Simulation summary

With HSE06, we obtain for MgMn2Au3 (P4/mmm) (remark: not the ground state) a DOS within ~0.2 eV of EF of 0.297 states/eV per atom, a DOS spin polarization near EF of -21.66 % and a largest on-site spin moment of 4.514 Bohr magnetons.
With PBEsol, we obtain for francium molybdenum copper iodide (Fr2MoCuI6) (#225) (at 1 GPa) (remark: not the ground state; without LO-TO splitting) a highest-frequency Γ mode without LO–TO splitting of 176 1/cm.
Calculations on Cs4Na2Li2Te3Se (#42) with r2SCAN yield a hole conductivity effective mass (directional harmonic mean) of 0.935 m₀, a highest zone-center phonon frequency of the computed cell of 259.2 1/cm and a mixing energy relative to Cs2NaLiTe2 and Cs2NaLiSe2 in the P-4m2 structure of 7.920 meV/atom.
With MACE-MPA-0 (machine-learned potential), we obtain for BaSrCa2P2O (#107) a cell volume per atom of 24.9 Å³/atom.
Calculations on cesium lithium thorium oxide (Cs2Li2ThO4) (#12) with MACE-MPA-0 (machine-learned potential) yield a bulk elastic modulus of 43 GPa.
Calculations on Ga2Al (C2/m) with MS0 yield a cell volume per atom of 17.3 Å³/atom.
With SevenNet-l3i5 (machine-learned potential), we obtain for barium rhodium phosphide (BaRh2P2) (#139) (remark: without LO-TO splitting) a highest-frequency Γ mode without LO–TO splitting of 348 1/cm.
Calculations on WMnMoAl intermetallic (#216) (on the lattice of WMnFeAl) with LDA yield a DOS within ~0.2 eV of EF of 0.964 states/eV per atom, an average Fermi velocity of 3.398 10⁵ m/s and a largest on-site spin moment of 0.000 Bohr magnetons.
Calculations on TiNH (#216) (on the lattice of ZrNH) with r2SCAN (remark: without LO-TO splitting) yield a highest-frequency Γ mode without LO–TO splitting of 850 1/cm.
Calculations on CaMgIn intermetallic (#129) (at 3 GPa) with PBEsol (remark: without LO-TO splitting) yield a highest-frequency Γ mode without LO–TO splitting of 263 1/cm.
With PBEsol, we obtain for Mg2Zn4Se4STe (#1) a polycrystalline longitudinal elastic wave velocity vl of 4.349 km s⁻¹, a transverse sound velocity vt of the polycrystalline aggregate of 2.180 km s⁻¹ and an elastic Debye temperature θD of 252.7 K.
With PBEsol, we obtain for TaNb5 intermetallic (#12) a wavenumber of the lowest-lying optical phonon at the Brillouin zone centre (negative if imaginary) of 103.4 1/cm.
Calculations on Ta2CO (#164) with PBEsol yield a formation enthalpy of -0.93 eV atom⁻¹.
With HSE12s+SOC, we obtain for Ca4Mg2Sb3As (#8) a calculated bandgap energy of 1.30 eV.
With PBEsol, we obtain for CaSb2ZrO6 (#146) a wavenumber of the lowest-lying optical phonon at the Brillouin zone centre (negative if imaginary) of 62.02 1/cm, a mean high-frequency relative permittivity of 4.523, a long-wavelength index of refraction (isotropic average) of 2.127 and a Δn (ne − no) of -0.108.
With BEEF-vdW, we obtain for Al (#166) a calculated bandgap energy of 0.00 eV. Measurements on Al (phase not stated) find a band gap of 0 eV (a metal, no gap).